Calculations on RbCd2BO3Cl2 [R32, No. 155] with GAM yield a mean electronic dielectric constant ε∞ of 2.458, a polarization-averaged long-wavelength refractive index of 1.568 and an optical anisotropy Δn (ne − no) of -0.008. Calculations on CsLaS2O8 [P-3m1, No. 164] with EV93 yield a mean electronic dielectric constant ε∞ of 2.384, a polarization-averaged long-wavelength refractive index of 1.544 and an optical anisotropy Δn (ne − no) of -0.025. With DFT-PBEsol, we obtain for ScSbF6 [C2/m, No. 12] a mean electronic dielectric constant ε∞ of 2.603 and a polarization-averaged long-wavelength refractive index of 1.613. Calculations on Mg4ZnO5 [Immm, No. 71] with AK13 yield a mean electronic dielectric constant ε∞ of 3.077 and a polarization-averaged long-wavelength refractive index of 1.754. With DFT-PBEsol, we obtain for Fr2AgGaF6 [Fm-3m, No. 225] a mean electronic dielectric constant ε∞ of 2.877, a polarization-averaged long-wavelength refractive index of 1.696 and an optical anisotropy Δn (ne − no) of 0.000. With DFT-PBEsol, we obtain for Cd2SnSiP4 [I-4] (-2.4% biaxial strain in the (110) plane) (remark: doubtful) a mean electronic dielectric constant ε∞ of 11.75 and a polarization-averaged long-wavelength refractive index of 3.427. With DFT-PBEsol, we obtain for CuAg3Si2Se6 [P1, No. 1] (remark: doubtful) a mean electronic dielectric constant ε∞ of 10.42 and a polarization-averaged long-wavelength refractive index of 3.228. Calculations on LiScSnPbO6 [R3, No. 146] with DFT-r2SCAN yield a mean electronic dielectric constant ε∞ of 4.780, a polarization-averaged long-wavelength refractive index of 2.186 and an optical anisotropy Δn (ne − no) of 0.029.